| compound | symmetry | system | method | remark | result |
|---|---|---|---|---|---|
| amorphous In-Ga mixed oxide with a molar In-to-Ga ratio of 1:1 | - | In atom (with a share of the trapped electrons; neighbours O at 2.14, 2.18, 2.20 and 2.51 Å; nearest metal Ga at 2.67 Å; 1.65 Å from the defect) at an O vacancy (charge 0; the missing O was bonded to 1 In and 2 Ga; nearest metals Ga at 1.5 Å, In at 1.6 Å, Ga at 2.6 Å, Ga at 3.3 Å and In at 3.4 Å) | HSE06 ΔSCF on r2SCAN geometries | not checked against measurements; a learned potential made the glass | In 3d core-level shift (CLS) from the mean In binding energy in the pristine film -0.06 eV |
| Hf(cyclo[C(CH2)CHCHCHCH])(CH3O)(MeCp)(CH3) adsorbed on Si-terminated HfSi(210) (axes b < c < a) | - | - | r2SCAN+rVV10//rev-vdW-DF2 | the same calculation in rev-vdW-DF2 missed its lab check; an adsorbate's ring lies on the surface, and has nearly left its metal | formation energy ΔE_f with respect to solid hafnium and gaseous CH4, H2O and H2 11.07 eV |
| bare Al(111) surface | - | reaction Si2H6 → SiH3* + SiH3* (dissociative adsorption), 1.10 nm² slab cell | transition-state theory on rev-vdW-DF2//r2SCAN+rVV10 | r2SCAN+rVV10 missed its lab check on barriers; a lower path may exist | lg(k/s⁻¹), adsorbed state → TS, at 300 °C 1.9; lg(k/s⁻¹), adsorbed state → TS, at 400 °C 3.6 |
| (101) surface of α-cristobalite SiO2 with 4.9 Q³ silanols per nm² | - | reaction Sn-O-H* + SiH3(NiPr2) → Sn-O-SiH3* + HNiPr2 (next cycle's ligand exchange; following O-H* + SnCl4 → O-SnCl3* + HCl and then O-SnCl3* + H2O → O-SnCl2(OH)* + HCl and then O-SnCl2(OH)* + H2O → O-SnCl(OH)2* + HCl and then O-SnCl(OH)2* + H2O → O-Sn(OH)3* + HCl; the grafted Sn is bonded to one O and one OH of the surface), periodic cell with a 1.63 nm² cross section | rev-vdW-DF2//r2SCAN+rVV10 | not checked against measurements; the starting surface has a lower form | E_ads before reaction (negative = bound) -0.75 eV; energy of the separated products relative to the separated reactants for the best site identified -0.68 eV |
| cubic BAs | F-43m | Bi on B's site, in the growth that favours it most, with chemical potentials relative to the elements of -0.05 eV for Bi and -0.24 eV for B | r2SCAN with HSE06 band edges | not converged with the cell's size; not checked against measurements | E_form at the VBM (q = +2) 4.69 eV; E_form at the VBM (q = +1) 5.29 eV; E_form at the VBM (q = 0) 6.42 eV; E_form (E_F at midgap) 6.21 eV |
| gaseous Cp | - | name: cyclopentadienyl radical | binary-encounter-Bethe (BEB) theory on Hartree-Fock orbitals with an ωB97M-V threshold | not checked against measurements | k_iz (Maxwellian, T_e = 2 eV) 4.6e-16 m³/s |
| otherwise H-covered diamond(111) | - | reaction CH3* + H* → CH4(g) (recombinative desorption) at two neighbouring top atoms (C-CH3 and C-H), 0.88 nm² cell | transition-state theory on r2SCAN+rVV10 | this method missed its lab check on barriers; a spin crossing wasn't calculated | lg(k/s⁻¹) for passage through the transition state at 700 °C -1.9; lg(k/s⁻¹) for passage through the transition state at 900 °C 1.1; lg(k/s⁻¹) for passage through the transition state at 1100 °C 3.3 |
| atomic F adsorbate on the Mo(100) slab | - | 1.3 F/nm², most stable site | RPBE on rescaled rev-vdW-DF2 geometries | the same calculation in rev-vdW-DF2 missed its lab check on pure metals | adsorption energy of F referenced to gaseous HF minus ½ H2, negative if exothermic -1.43 eV |
| diamond cubic Si | Fd-3m | Se on Si's site next to Sn on Si's site, net spin 0 μB at charge +2 and 1 μB at charge +1 | DD-r2SCAN | such values missed their lab check | vertical emission energy for recombination of a conduction band electron with the defect in charge state +2 0.58 eV; vertical excitation energy from the defect level to the CBM, initial charge state +1 0.66 eV; vertical transition energy for radiative hole capture, initial charge state +1 0.49 eV; vertical absorption energy for exciting a valence band electron to the defect at charge +2 0.57 eV |
| initially bare MgO(100), with O replaced by 2 F at 5.7 per nm² | - | recoil ejection of Mg from the surface, 0 K, 1.41 nm² cell, one trajectory: Mg kicked outward along the normal with 13.92 eV, 3 Mg-O and 2 Mg-F bonds to the surface, 2.27 Å below the topmost atom | r2SCAN molecular dynamics | - | restoring force on the magnesium atom at t = 51.69 fs 1.53 eV/Å; restoring force on the magnesium atom at t = 65.86 fs 0.92 eV/Å; restoring force on the magnesium atom at t = 82.29 fs 0.36 eV/Å; restoring force on the magnesium atom at t = 100 fs 0.22 eV/Å; restoring force on the magnesium atom at t = 118 fs 0.21 eV/Å |
| cubic Fe | #229 | substitutional Ni on the Fe site at the 1/2⟨111⟩ screw dislocation, dislocation with b = 1/2⟨111⟩ lying along ⟨111⟩, defect–image distance 7.4 Å along the line | RPBE | - | Ni nearest-neighbour distance in bulk 2.48 Å; net charge on the nickel atom from Löwdin population analysis, in the bulk 0.30 e |
| bare Ru(0001) | - | Cl atom (bonded to P, and to Ru of the surface; one of 2 alike) of intact adsorbed PCl3, coverage 0.99 per nm² | r2SCAN on r2SCAN+rVV10 geometries | at best metastable, as a reacted form is lower | net Bader charge of the chlorine atom in the ground state -0.45 e; Cl Bader charge (core-hole state, incl. hole charge) 0.00 e; adsorbate Bader electron gain in the core-hole state (overstates charge transfer) 0.77 |
| Si(OH)3-Si(SiH3)3 + HO2⁻ reaction in water (Si–Si bond oxidation, silicon cluster model) | - | 3 extra explicit H2O, [etchant] = 1 M, multistep oxidation pathway | PBE0-D3(BJ)/SMD//B3LYP-D4 | this method missed its lab check | Gibbs free energy of association of the separated reactants into the reactant complex at 25 °C -27.3 kJ/mol; Gibbs energy of activation for TS1 measured from the separated reactants (Si-O formation and H transfer, 25 °C) 22.3 kJ/mol; free energy of the adduct intermediate relative to the isolated reactants at 25 °C 2.7 kJ/mol; TS2 free energy relative to the sum of the isolated reactants (Si-O forms as Si-Si and O-O break with H transfer, T = 25 °C) 6.3 kJ/mol; relative free energy of the product complex (PC) at 25 °C, with the sum of the isolated reactants set to zero -502.3 kJ/mol |
| hexagonal GaN | - | tin–manganese defect pair (SnGa–MnGa), μ_tot(q = +1) = 4 μB, μ_tot(q = 0) = 5 μB | DD-r2SCAN | such barriers missed their lab check, and real ones can be far lower | E_b,n (classical, CC diagram, q = +1 before capture) 0.83 eV; ΔE_b for e⁻ capture (Marcus), initial charge state +1 0.98 eV; hole capture barrier from Marcus theory (initial charge state 0) 0.17 eV |
| (Mg, Zr) co-doped layered hexagonal Al0.75Sc0.25N with 8.33% Mg and 8.33% Zr on the cation sites, layers held flat | - | fully relaxed, single Al28Sc12Zr4Mg4N48 SQS | r2SCAN+rVV10 | - | mean Bader net atomic charge on aluminum 2.51 e; mean Bader net atomic charge on zirconium 2.31 e; mean Bader net atomic charge on scandium 1.89 e; mean Bader net atomic charge on magnesium 1.70 e; mean Bader net atomic charge on nitrogen -2.27 e |
| Zr | P63/mmc | Li on Zr's site | r2SCAN | not checked against measurements | heat of solution of Li from bulk lithium 0.77 eV |
| gaseous SnCl(OMe) | - | name: chloro(methoxo)tin | G0W0@ωB97X-D3(BJ)//ωB97X-D3(BJ) | - | electron binding energy of occupied level 1, numbered downward from the highest with degenerate levels taken together 10.1 eV |
| Al(CH3CH(CH2)CH3)2Br adsorbate on the Al-terminated ZrAl3(110) surface (D0₂₃ structure) | - | - | rev-vdW-DF2 | this method missed its lab check; some starts fell apart, so it may be short-lived | adsorption energy (negative values indicate binding) -1.73 eV; formation energy ΔE_f with respect to solid aluminum and gaseous HBr, CH4 and H2 2.27 eV |
| cubic BP | #216 | Y substituting for B at the (111) coherent twin boundary, rotation-type twin, total supercell charge 0 | HSE06 on r2SCAN geometries (VASP) | not checked against measurements; a lower structure may be missing | E_seg at the site nearest the fault plane, negative for binding 0.068 eV; segregation energy at the lowest-energy site near the fault (negative = bound) -0.321 eV |
| m-ZrO2 | - | lanthanum–germanium defect pair (LaZr–GeZr), charge 0, spin 1/2, about C1 symmetry, nucleus: O with 1 Ge at 1.87 Å, 1 O at 2.15 Å, 1 Zr at 2.17 Å and 1 La at 2.52 Å, 2.15 Å from the atom with the most spin | r2SCAN on HSE06 geometries | a lower, rearranged state exists | ¹⁷O quadrupolar coupling constant C_Q 6.88 MHz; spin-up minus spin-down electron count in the atom's Voronoi cell 0.403 electrons |
| Ca-Zr co-doped wurtzite AlN with 16.7% Ca and 16.7% Zr on the cation sites | - | (0001) thin film, in-plane biaxial strain +2%, one Al32Ca8Zr8N48 quasirandom supercell, homogeneous ferroelectric switching along the path through the planar h-BN-like configuration | r2SCAN+rVV10 | - | volume per cation site at the transition state 22.51 Å3; axial ratio c/a at the transition state 1.356; calculated band gap (at the transition state) 0.9 eV |
| amorphous In-Ga mixed oxide with a molar In-to-Ga ratio of 3:1 | - | Ga atom (bonded to 5 O at 1.86 to 2.04 Å), melt-quench model no. 5, without defects | r2SCAN | such values missed their lab check; a learned potential made the glass | ⁷¹Ga quadrupolar coupling constant C_Q 7.7 MHz; asymmetry parameter η of the electric field gradient tensor 0.52 |
| wurtzite AlN | - | lithium–boron defect pair (LiAl–BAl), charge 0, spin 1, about C1 symmetry, nucleus: B with 4 N at 1.61 to 1.66 Å, part of the defect, 1.61 Å from the atom with the most spin | DD-PBE0 on HSE06 geometries | - | a_iso(¹¹B) -11.3 MHz; dipolar hyperfine coupling T of ¹¹B (A∥ = a_iso + 2T) 1.19 MHz; C_Q(¹¹B) 0.28 MHz; spin-up minus spin-down electron count in the atom's Voronoi cell -0.013 electrons |
| amorphous In-Zn mixed oxide with a molar In-to-Zn ratio of 1:2 | - | O atom (of a hydroxyl; neighbours Zn at 1.98 Å (which has 4 O), Zn at 2.07 Å (4 O), Zn at 2.08 Å (4 O); H at 1.003 Å; 1.0 Å from the defect) at interstitial H (charge -1; as a hydroxyl; nearest metals Zn at 2.2 Å, Zn at 2.4 Å, Zn at 2.5 Å, Zn at 2.5 Å and Zn at 2.6 Å) | HSE06 on r2SCAN geometries | such values missed their lab check; a learned potential made the glass; it may ionize in a larger cell; metals trap two of the electrons, and in HSE06 such forms are almost never as stable as charge +1; includes a lasting rearrangement of the glass | oxygen-17 quadrupolar coupling C_Q -3.70 MHz; asymmetry parameter η of the electric field gradient tensor 0.18 |